DFT results

compound, symmetry, system, method, remark, result
LaPdGa2Si, "I4mm, #107", -, PET-MAD-S 1.6 (machine-learned potential), -, lowest optical-branch frequency at the BZ center (negative for an imaginary mode) 92.84 cm^-1
Au3NbSe2Te2, Cmm2, -, DFT-PBEsol, -, average electron effective mass 0.29 m_e
CaAg2Se2, "P-3m1, #164", -, N12-SX, -, calculated energy gap 1.4 eV
AuCdAlS3, "Cm, #8", -, DFT-PBEsol, doubtful, hole effective mass mh* harmonically averaged over directions 0.219 m_e
TaNb2Mn3, P4/mmm, -, MS-PBEl, -, DOS within ~0.2 eV of EF 0.316 states/eV per atom
Ba2Sb2O7, "Imma, #74", -, r²SCAN+rVV10, -, calculated Eg^dir 2.279 eV
InAl2GaAsBi3, "Pm, #6", at 3 GPa, DFT (r2SCAN), -, longest As bond length in the first coordination shell 2.633 Å; volumetric strain -5.496 %
Y3InO, Pm-3m, -, DFT (r2SCAN), -, E_form -1.6 eV/atom
ordered CdSiP0.5Sb0.5As, "C2, #5", +2% uniaxial strain along [010], PET-MAD-S 1.6 (machine-learned potential), -, volume 25 Å3/atom
hcp Zr, -, +3% shear strain between [11-20] and [0001], SCAN, -, DOS within ~0.2 eV of EF 0.942 states/eV per atom; average band velocity magnitude at EF 3.332 10⁵ m/s
YHf2Rh3, "P4/mmm, #123", -, DFT-PBEsol, -, B0 150 GPa
Mg2AsSbO6, "R-3, #148", -, DFT (r2SCAN), -, E_form -1.9 eV/atom
Y2NiGe, "Amm2, #38", -, PET-OMat-S (machine-learned potential), -, volume 22 Å3/atom
Ta2W4Mo, "R-3m, #166", -, DFT-PBEsol, -, volume 16 Å3/atom
Gd2Si2O7, "C2/m, #12", "+1.5% biaxial strain in the (100) plane, other dimensions held", mTASK, -, highest spin magnetic moment among all atomic sites 6.775 μB
TaSi2, Cmcm, -, DFT-PBEsol, without LO-TO splitting, top zone-centre optical mode 440 cm^-1
AgZn2AlSe2S2, "Fmm2, #42", -, DFT (LDA), -, volume 21 Å3/atom
AgZnVS2O2, C2, -, B3PW91, -, calculated energy gap 2.6 eV
NiPtAl2, P4/mmm, -1.6% uniaxial strain along [001], DFT (LDA), -, calculated energy gap 0.0 eV
ordered Mo0.75W0.25C, "Cm, #8", -, DFT (r2SCAN), -, longitudinal sound velocity vl (polycrystalline) 5.579 km s⁻¹; isotropic aggregate VS 2.940 km s⁻¹; Debye temperature from elastic constants 436.6 K
VMnIn2, F-43m, -, rSCAN, -, E_form 0.4 eV/atom
MnPdNi4, F-43m, -, HISS, doubtful, spin polarisation near the Fermi level -46.91 %
PbHg2ZnTe4, "Pmm2, #25", -, hybrid DFT (HSE06), -, volume 36 Å3/atom
TaTi3C2N2, "P4/mmm, #123", -, SevenNet-0 (machine-learned potential), -, volume 10 Å3/atom